## a free-standing (010) film of 6 cation layers cut from polar orthorhombic (Pca21) Hf0.5Zr0.5O2, polar axis c, Hf and Zr in alternate planes, with 4 H2O taken up on each face per 27 Å² cell
r2SCAN+rVV10 results
remark: not checked against measurements
absolute shear surface stress along the 5.06 Å lattice vector: 0.14 N/m